When the reaction HF(g) → F(surface) + 1/2 H2(g) on (2×2)-O/Ru(0001) (1/4 ML O, hcp) with an additional 7.9 F nm⁻² adsorbed (1.01 nm² cell) is calculated with RPBE//r2SCAN+rVV10 (remark: r2SCAN+rVV10 missed its lab check), the ΔE$_{r}$ averaged over coverage from 0 to this value is 0.18 eV. When an O atom (bonded to 1 In and 2 Ga at 1.79 to 2.06 Å) in amorphous In-Ga-O with In:Ga = 1:1 (defect-free, quenched sample 2) is calculated with r2SCAN with semicore states (remark: such values missed their lab check; a learned potential made the glass), the ¹⁷O quadrupolar coupling constant C_Q is 4.92 MHz. We ran rev-vdW-DF2 on r2SCAN+rVV10 geometries on a single Rh atom on unsupported pristine monolayer hexagonal BN at 6% equibiaxial tensile strain (remark: the same calculation in r2SCAN+rVV10 missed its lab check) and found that its binding energy at the global-minimum site with respect to the free atom, positive if bound is 1.79 eV and its transition-state energy for penetration relative to the free atom is 1.68 eV. We ran DD-RSH-CAM + a hydrogenic model with r2SCAN's band mass on a B interstitial defect (B$_\text{i}$) in cubic indium oxide (remark: a lower state may be missing; the host's gap may be too wide; this method missed its lab check) and found that its (3+/2+) triple donor level above the valence band is 3.45 eV, its (3+/2+) triple donor level below the conduction band is 0.23 eV, its (2+/1+) double donor level above the valence band is 3.58 eV, its (2+/1+) double donor level below the conduction band is 0.10 eV, its (1+/0) donor level above the valence band is 3.65 eV and its (1+/0) donor level below the conduction band is 0.03 eV. We ran r2SCAN+rVV10 on a surface Ga atom (bonded to 3 O, and to N of the adsorbate; 1.0 Å below the adsorbate-free surface's top heavy atom) beside reacted Ta(NMe2)5 (split into C8H24N4Ta (on Ga and O) and C2H6N (on Ga)) on bare amorphous InGaZnO4 (coverage 0.86 per nm²) (remark: one small patch, and a learned potential made the glass; other products may be lower) and found that its shortest Ga-O bond distance is 1.79 Å, its maximum Ga–O bond length is 1.93 Å and its Ga–N(ads) bond length is 1.92 Å. We ran transition-state theory on HSE06-D3(BJ)//r2SCAN+rVV10 on the reaction C4H4N* + H2O → pyrrole + OH* at a full inhibitor layer of pyrrole (bound by pyrrole + OH* → C4H4N* + H2O; 3.3 per nm²) on amorphous HfO2 with 6.7 OH per nm² (1.19 nm² cell, gas at 10 Pa) (remark: r2SCAN+rVV10 missed its lab check on layers' densities and losses; one patch of a glass that a learned potential made) and found that its E$_{a}$,des of the gaseous product at 250 °C (Arrhenius) is 0.94 eV and its log10 of the desorption rate constant of the gaseous product in s⁻¹ at 250 °C is 7.6. When a shorted capacitor of polar (Pca21) Hf0.5Zr0.5O2 (001) on Ti-ended TiN(111) and under W(110) (8 cation planes thick, ordered alloy, rock-salt TiN and bcc W strained to fit the film, abrupt single-domain model, polarization counted from cubic fluorite, polarized away from the top interface) is calculated with RPBE on r2SCAN+rVV10 geometries (remark: the same calculation in HSE06 missed its lab check; the film became distorted at an interface), the n-type SBH (polarization away from the interface) is 1.19 eV, the electron barrier height for polarization directed toward the interface is 0.42 eV, the Schottky barrier for holes Φ$_{Bp}$ (P away from the contact) is 2.93 eV and the p-type Schottky barrier with polarisation pointing towards the interface is 3.69 eV. When a vacant Y site (Va$_\text{Y}$) in Al$_{2}$Y [Fd$\bar{3}$m] is calculated with PBEsol + defect scattering theory (remark: not checked against measurements), the residual resistivity increase per at.% of defects, dilute limit is 37.8 μΩ cm per at.%.